Simulation summary

IrZn<sub>6</sub>Zr<sub>2</sub> (P-3m1, No. 164) was studied in r²SCAN, where its computed band gap equals 0.00 eV. CuMgV2O7 (No. 13) was studied in r²SCAN, where its computed band gap equals 1.42 eV. Na2PbGeCl6 (R3) was studied in HSE06, where its computed band gap equals 4.18 eV. B<sub>2</sub>Fe<sub>3</sub> (Immm, No. 71) was studied in HSE06, where its computed band gap equals 0.00 eV.